Task: estimate the r²SCAN, for the best-conducting or the mean polarisation result for Ga2Zn3Ca in No. 191.
Answer: lowest plasmon energy ħω_p (highest-conductivity or averaged polarization) 12.50 eV

Q: What does r²SCAN+rVV10, for the best-conducting or the mean polarisation give for BiMgAcAs in No. 139 (remark: above a zero of ε1 at 2.16 eV that is too damped to count)?
A: The lowest plasmon energy ħω_p (highest-conductivity or averaged polarization) is 12.64 eV.

Q: What does r²SCAN, for the best-conducting or the mean polarisation give for Na3Li2Hg3 in P63/mcm?
A: The lowest plasmon energy ħω_p (highest-conductivity or averaged polarization) is 7.09 eV.

Task: estimate the r²SCAN+rVV10, for the best-conducting or the mean polarisation result for Cd4Mg2Ba in No. 139.
Answer: lowest plasmon energy ħω_p (highest-conductivity or averaged polarization) 8.72 eV

Q: What does r²SCAN, for the best-conducting or the mean polarisation give for Mg4SrBa in No. 186?
A: The lowest plasmon energy ħω_p (highest-conductivity or averaged polarization) is 9.14 eV.

Task: estimate the PBEsol, for the best-conducting or the mean polarisation result for SnCaSb2 in No. 123 (wavelength: 633, thickness: 10).
Answer: lowest plasmon energy ħω_p (highest-conductivity or averaged polarization) 13.62 eV

Task: estimate the r²SCAN+rVV10, for the best-conducting or the mean polarisation result for Nb2NaS4 in No. 25.
Answer: lowest plasmon energy ħω_p (highest-conductivity or averaged polarization) 0.93 eV

Q: What does r²SCAN, for the best-conducting or the mean polarisation give for PtSbS in No. 29?
A: The lowest plasmon energy ħω_p (highest-conductivity or averaged polarization) is 18.58 eV.

Task: estimate the r²SCAN, for the best-conducting or the mean polarisation result for Pt3CaB2 in No. 191.
Answer: lowest plasmon energy ħω_p (highest-conductivity or averaged polarization) 3.64 eV

Q: What does r²SCAN, for the best-conducting or the mean polarisation give for PdAsS in Pca21 (remark: above a zero of ε1 at 0.96 eV that is too damped to count)?
A: The lowest plasmon energy ħω_p (highest-conductivity or averaged polarization) is 20.31 eV.

Task: estimate the r²SCAN, for the best-conducting or the mean polarisation result for Rh4Ca3K9Si4 in No. 123.
Answer: lowest plasmon energy ħω_p (highest-conductivity or averaged polarization) 4.64 eV

Task: estimate the r²SCAN, for the best-conducting or the mean polarisation result for InCa3 in No. 225.
Answer: lowest plasmon energy ħω_p (highest-conductivity or averaged polarization) 9.73 eV